Fe3Pt2Pd intermetallic, (101) thin film, t_film ≈ 10 Å, surface ∥ parent {301}_tet by PBEsol+DMFT → max. long-lived d moment (PM state) 2.857 μ_B, largest instantaneous d-shell moment m_inst 2.976 μ_B
TiMnCoGe [F-43m], (110) surface, 6.1 Å film by PBEsol+DMFT → max. long-lived d moment (PM state) 2.772 μ_B, largest instantaneous d-shell moment m_inst 3.113 μ_B